Calculations on LaScS3 [Pnma, no. 62] with DFT (r2SCAN) yield an rms displacement of La along the a axis at 298 K of 0.085 Å, a root-mean-square displacement of lanthanum atoms along b at 298 K of 0.101 Å, an rms thermal displacement of La atoms parallel to c at 298 K of 0.106 Å, an rms displacement of Sc along the a axis at 298 K of 0.085 Å, a root-mean-square displacement of scandium atoms along b at 298 K of 0.083 Å and an rms thermal displacement of Sc atoms parallel to c at 298 K of 0.090 Å.

Calculations on Ca2YSbO6 [Pc, no. 7] with DFT (r2SCAN) yield an rms displacement of Ca along the a axis at 298 K of 0.082 Å, a root-mean-square displacement of calcium atoms along b at 298 K of 0.074 Å, an rms thermal displacement of Ca atoms parallel to c at 298 K of 0.085 Å, an rms displacement of Y along the a axis at 298 K of 0.081 Å, a root-mean-square displacement of yttrium atoms along b at 298 K of 0.070 Å and an rms thermal displacement of Y atoms parallel to c at 298 K of 0.096 Å.

With r²SCAN+rVV10, we obtain for Pt2Te3 [R-3m] an rms thermal displacement of Pt atoms parallel to c at 298 K of 0.085 Å, a u_rms of Pt perpendicular to c at 298 K of 0.069 Å, an rms thermal displacement of Te atoms parallel to c at 298 K of 0.088 Å and a u_rms of Te perpendicular to c at 298 K of 0.078 Å.

With DFT (r2SCAN), we obtain for CaAl4O7 [C2/c] an rms displacement of Ca along the a axis at 298 K of 0.080 Å, a root-mean-square displacement of calcium atoms along b at 298 K of 0.083 Å, an rms thermal displacement of Ca atoms parallel to c at 298 K of 0.076 Å, an rms displacement of Al along the a axis at 298 K of 0.070 Å, a root-mean-square displacement of aluminum atoms along b at 298 K of 0.068 Å and an rms thermal displacement of Al atoms parallel to c at 298 K of 0.066 Å.

With DFT (r2SCAN), we obtain for ZnGaON [Pmc21] an rms displacement of O along the a axis at 298 K of 0.076 Å, a root-mean-square displacement of oxygen atoms along b at 298 K of 0.070 Å, an rms thermal displacement of O atoms parallel to c at 298 K of 0.070 Å, an rms displacement of N along the a axis at 298 K of 0.066 Å, a root-mean-square displacement of nitrogen atoms along b at 298 K of 0.072 Å and an rms thermal displacement of N atoms parallel to c at 298 K of 0.074 Å.

Calculations on Rb3Sr2UO6 [C2/m, no. 12] with r²SCAN+U yield an rms displacement of Rb along the a axis at 298 K of 0.132 Å, a root-mean-square displacement of rubidium atoms along b at 298 K of 0.121 Å, an rms thermal displacement of Rb atoms parallel to c at 298 K of 0.116 Å, an rms displacement of Sr along the a axis at 298 K of 0.075 Å, a root-mean-square displacement of strontium atoms along b at 298 K of 0.075 Å and an rms thermal displacement of Sr atoms parallel to c at 298 K of 0.096 Å.

Calculations on Ba2CaB6O12 [R-3c, no. 167] with DFT (r2SCAN) yield an rms thermal displacement of O atoms parallel to c at 298 K of 0.162 Å and a u_rms of O perpendicular to c at 298 K of 0.089 Å.

Calculations on BaMnO2Br [Cmcm, no. 63] with r²SCAN+U yield an rms displacement of Ba along the a axis at 298 K of 0.092 Å, a root-mean-square displacement of barium atoms along b at 298 K of 0.116 Å, an rms thermal displacement of Ba atoms parallel to c at 298 K of 0.102 Å, an rms displacement of Mn along the a axis at 298 K of 0.079 Å, a root-mean-square displacement of manganese atoms along b at 298 K of 0.141 Å and an rms thermal displacement of Mn atoms parallel to c at 298 K of 0.074 Å.